RhAl in Pm-3m, dissolved Ag, rich limits set by the pure elements or spontaneous vacancies, ignoring other compounds
functional: RPBE on r2SCAN geometries
remark: the same calculation in r2SCAN missed its lab check; this route is in doubt
equilibrium E_a for Rh-vacancy-assisted diffusion from the ground-state site, Rh-rich: 6.71 eV
activation energy for Rh-vacancy-mediated diffusion at equilibrium under Al-rich conditions, referenced to the most stable site: 2.94 eV